r2SCAN meta-GGA predicts that the barium magnesium platinum antimonide Ba<sub>2</sub>MgPt<sub>4</sub>Sb<sub>3</sub> (P-4m2, no. 115) has a Sb 5p orbital occupancy per atom of 3.8 and a normalized first moment of the occupied Sb 5p projected density of states about E<sub>F</sub> of -3.71 eV.
r2SCAN+rVV10 predicts that rhombohedral SrPb2US6 (R3) has a S 3p orbital occupancy per atom of 4.6 and a centre of gravity of the occupied S 3p states with respect to the top of the valence band of -1.74 eV.
r2SCAN meta-GGA gives the barium rhodium germanide Ba<sub>2</sub>Rh<sub>5</sub>Ge<sub>4</sub> (Fmmm, no. 69) a Ba 5p orbital occupancy per atom of 6.0, a normalized first moment of the occupied Ba 5p projected density of states about E<sub>F</sub> of -13.55 eV, a Rh 4d orbital occupancy per atom of 8.5, a normalized first moment of the occupied Rh 4d projected density of states about E<sub>F</sub> of -2.72 eV, a Ge 4s orbital occupancy per atom of 1.5 and a normalized first moment of the occupied Ge 4s projected density of states about E<sub>F</sub> of -9.32 eV.
r2SCAN meta-GGA predicts that intermetallic V<sub>6</sub>W<sub>5</sub>Mn (Immm, no. 71) has a V 3d orbital occupancy per atom of 3.9, a normalized first moment of the occupied V 3d projected density of states about E<sub>F</sub> of -1.70 eV, a W 5d orbital occupancy per atom of 5.1, a normalized first moment of the occupied W 5d projected density of states about E<sub>F</sub> of -2.26 eV, a Mn 3d orbital occupancy per atom of 5.7 and a normalized first moment of the occupied Mn 3d projected density of states about E<sub>F</sub> of -2.28 eV.
r2SCAN meta-GGA gives Sr2ScAg3Sn4 (P-4m2) a Sc 3d orbital occupancy per atom of 1.7, a normalized first moment of the occupied Sc 3d projected density of states about E<sub>F</sub> of -1.22 eV, an Ag 4d orbital occupancy per atom of 9.8, a normalized first moment of the occupied Ag 4d projected density of states about E<sub>F</sub> of -4.96 eV, a Sn 5s orbital occupancy per atom of 1.6 and a normalized first moment of the occupied Sn 5s projected density of states about E<sub>F</sub> of -7.10 eV.
r2SCAN+rVV10 predicts that Ba<sub>5</sub>Cd<sub>2</sub>As<sub>4</sub>O<sub>2</sub> (C2/m, no. 12) has an As 4p orbital occupancy per atom of 4.5, a centre of gravity of the occupied As 4p states with respect to the top of the valence band of -2.12 eV, an O 2p orbital occupancy per atom of 5.3 and a centre of gravity of the occupied O 2p states with respect to the top of the valence band of -2.57 eV.
r2SCAN+rVV10 predicts that C<sub>10</sub>H<sub>6</sub>N<sub>2</sub>S<sub>2</sub> (C2/c, no. 15) has a C 2p orbital occupancy per atom of 2.6, a centre of gravity of the occupied C 2p states with respect to the top of the valence band of -5.29 eV, a H 1s orbital occupancy per atom of 0.7, a centre of gravity of the occupied H 1s states with respect to the top of the valence band of -6.20 eV, a N 2p orbital occupancy per atom of 3.5 and a centre of gravity of the occupied N 2p states with respect to the top of the valence band of -3.72 eV.
r2SCAN meta-GGA gives Ru<sub>2</sub>Sb<sub>3</sub>P (Pm, no. 6) a P 3p orbital occupancy per atom of 3.4 and a centre of gravity of the occupied P 3p states with respect to the top of the valence band of -3.58 eV.
r2SCAN+rVV10 predicts that EuICl (Pnma) has a Eu 5d orbital occupancy per atom of 1.1, a Eu 4f orbital occupancy per atom of 7.0, a centre of gravity of the occupied Eu 4f states with respect to the top of the valence band of -0.08 eV, an I 5p orbital occupancy per atom of 5.3, a centre of gravity of the occupied I 5p states with respect to the top of the valence band of -3.90 eV and a Cl 3p orbital occupancy per atom of 5.4.
r2SCAN meta-GGA gives Ba6GaSi2 (Immm) a Ba 5p orbital occupancy per atom of 6.0, a normalized first moment of the occupied Ba 5p projected density of states about E<sub>F</sub> of -14.19 eV, a Ga 4s orbital occupancy per atom of 1.7, a normalized first moment of the occupied Ga 4s projected density of states about E<sub>F</sub> of -5.18 eV, a Ga 4p orbital occupancy per atom of 3.2 and a normalized first moment of the occupied Ga 4p projected density of states about E<sub>F</sub> of -0.60 eV.
r2SCAN meta-GGA predicts that AgCu(BF<sub>4</sub>)<sub>2</sub> (P-3m1, no. 164) has an Ag 4d orbital occupancy per atom of 10, a centre of gravity of the occupied Ag 4d states with respect to the top of the valence band of -3.30 eV, a Cu 3d orbital occupancy per atom of 10, a centre of gravity of the occupied Cu 3d states with respect to the top of the valence band of -0.25 eV, a B 2p orbital occupancy per atom of 0.8 and a centre of gravity of the occupied B 2p states with respect to the top of the valence band of -9.60 eV.
r2SCAN meta-GGA predicts that Y6ZnGe2S14 (P3) has an Y 4d orbital occupancy per atom of 1.7, a Zn 3d orbital occupancy per atom of 10, a centre of gravity of the occupied Zn 3d states with respect to the top of the valence band of -6.09 eV, a Ge 4s orbital occupancy per atom of 1.2, a centre of gravity of the occupied Ge 4s states with respect to the top of the valence band of -10.02 eV and a Ge 4p orbital occupancy per atom of 2.2.
r2SCAN+rVV10 predicts that the strontium silver gold antimonide Sr<sub>2</sub>Ag<sub>3</sub>AuSb<sub>4</sub> (P-4m2, no. 115) has an Ag 4d orbital occupancy per atom of 9.8, a normalized first moment of the occupied Ag 4d projected density of states about E<sub>F</sub> of -5.29 eV, an Au 5d orbital occupancy per atom of 9.8, a normalized first moment of the occupied Au 5d projected density of states about E<sub>F</sub> of -4.70 eV, a Sb 5s orbital occupancy per atom of 1.8 and a normalized first moment of the occupied Sb 5s projected density of states about E<sub>F</sub> of -9.57 eV.
r2SCAN+U+rVV10 predicts that the rubidium copper nickel chloride RbCu<sub>2</sub>NiCl<sub>8</sub> (P-3, no. 147) has a Cl 3p orbital occupancy per atom of 5.5 and a normalized first moment of the occupied Cl 3p projected density of states about E<sub>F</sub> of -1.96 eV.
r2SCAN meta-GGA predicts that K2Tl2OsO6 (C2/m) has a K 3p orbital occupancy per atom of 5.9, a centre of gravity of the occupied K 3p states with respect to the top of the valence band of -12.68 eV, a Tl 6s orbital occupancy per atom of 1.6, a centre of gravity of the occupied Tl 6s states with respect to the top of the valence band of -3.86 eV, a Tl 6p orbital occupancy per atom of 0.6 and a centre of gravity of the occupied Tl 6p states with respect to the top of the valence band of -2.98 eV.
r2SCAN meta-GGA gives Ba6Rh2Au (P-31m) a Ba 5p orbital occupancy per atom of 6.0, a normalized first moment of the occupied Ba 5p projected density of states about E<sub>F</sub> of -14.02 eV, a Rh 4d orbital occupancy per atom of 9.1, a normalized first moment of the occupied Rh 4d projected density of states about E<sub>F</sub> of -1.66 eV, an Au 5d orbital occupancy per atom of 9.9 and a normalized first moment of the occupied Au 5d projected density of states about E<sub>F</sub> of -4.54 eV.